First-principles data

formula; symmetry; method; ρ_calc [g/cc]; avg. NN distance rNN [Å]; unit-cell edge length a [Å]; length of lattice vector b [Å]; c-axis length [Å]; conventional unit-cell parameter β [deg]
MgO3Sn; C2/m; DFT-r2SCAN; 5.380; 2.001; 11.44; 3.174; 6.815; 107.5